DFT results

TiSn2S5Se (Cm) by r2SCAN+D3(BJ) => calculated band gap Eg 0.49 eV
K₂TiN₂ (P3̄m1), ε_biax = -1.2% in the (0001) plane by DFT-HSE06 => calculated band gap Eg 0.00 eV
ScCuGa2 (Cmcm) by DFT-r2SCAN => calculated band gap Eg 0.00 eV
LaCoGaSi (Cmcm), lattice fixed to that of LaPtGaSi by PBEsol+DMFT => calculated band gap Eg 0.00 eV
WMo₂S₆ (P6̄m2) by HSE06+D3(BJ) => calculated band gap Eg 1.44 eV
Ba₄Cu₈SnBiAs₆ (I4̄2m), lattice fixed to that of Ba₄Ag₈SnBiAs₆ by DFT-r2SCAN => calculated band gap Eg 0.00 eV
Ba₄PbO₅ (I4) by DFT-HSE06 => calculated band gap Eg 3.37 eV
C₁₄H₁₂CoN₂O₁₀ (P1̄) by mTASK => calculated band gap Eg 1.38 eV